Computed values

BaNb3O8 in C2/m was studied in PET-OMat-S (machine-learned potential), where its lowest zone-center optical phonon frequency (negative if imaginary) equals 40.56 cm-1. Within HSE06, ZrPo in P63/mmc is found to have a lowest zone-center optical phonon frequency (negative if imaginary) of 78.43 cm-1. Within SevenNet-l3i5 (machine-learned potential), Zr6RuGa2 in P-62m is found to have a lowest zone-center optical phonon frequency (negative if imaginary) of 74.38 cm-1. Within PBEsol, NaSrGeNbO6 in F-43m is found to have a lowest zone-center optical phonon frequency (negative if imaginary) of -73.78 cm-1, a mean clamped-ion dielectric constant of 4.791, a long-wavelength refractive index n_∞ averaged over polarisation directions of 2.189 and an extraordinary minus ordinary refractive index of 0.000. FeRhPt4 in Amm2 was studied in PET-OMat-S (machine-learned potential), where its lowest zone-center optical phonon frequency (negative if imaginary) equals 77.77 cm-1. Within PET-MAD-S 1.6 (machine-learned potential), In2Ga2SeTe3 in Fmm2 is found to have a lowest zone-center optical phonon frequency (negative if imaginary) of -33.51 cm-1. BaSrPb2Te4 in P2/m was studied in PET-MAD-S 1.6 (machine-learned potential), where its lowest zone-center optical phonon frequency (negative if imaginary) equals 34.25 cm-1. Within SOGGA11, Lu4P3Bi in Pm-3m is found to have a lowest zone-center optical phonon frequency (negative if imaginary) of 23.77 cm-1.